{"compound": "Y₄N₂Te₃(100)", "space_group": "P2₁/c, No. 14", "system": "terminated by Te over Te and Y, from the bulk band edges", "method": "r²SCAN+rVV10", "ionization potential (IP) [eV]": 5.1}
{"compound": "SnMnF₄(001)", "space_group": "P1̄, No. 2", "system": "terminated by Sn over 2 F, from the bulk band edges", "method": "hybrid DFT (HSE06)", "ionization potential (IP) [eV]": 6.3}
{"compound": "Zn₃MgS₄(011)", "space_group": "Pm, No. 6", "system": "terminated by MgZnS₂ over Zn₂S₂, from the bulk band edges", "method": "DFT (r2SCAN)", "ionization potential (IP) [eV]": 6.1}
{"compound": "MnSr₂Ge₂O₇ melilite(110)", "system": "terminated by GeO over 2 O, from the bulk band edges", "method": "r²SCAN+U", "ionization potential (IP) [eV]": 5.0}
{"compound": "BaCaCr2O8", "space_group": "P-3m1", "system": "(0001) surface, ending in half a plane of Ba over O, from the bulk band edges", "method": "hybrid DFT (HSE06)", "ionization potential (IP) [eV]": 6.7}
{"compound": "IrInBa₄O₈(111)", "space_group": "Cmmm, No. 65", "system": "terminated by O over 2 Ba, from the bulk band edges", "method": "DFT (r2SCAN)", "ionization potential (IP) [eV]": 2.5}
{"compound": "6H-Ru₂ZnBa₃O₉(0001)", "system": "terminated by half a plane of Zn over 3 O, from the bulk band edges", "method": "hybrid DFT (HSE06)", "ionization potential (IP) [eV]": 5.5}
{"compound": "Ruddlesden-Popper SrLa2Al2O7", "space_group": "I4/mmm", "system": "(001) surface, ending in O over La, from the bulk band edges", "method": "hybrid DFT (HSE06)", "ionization potential (IP) [eV]": 4.8}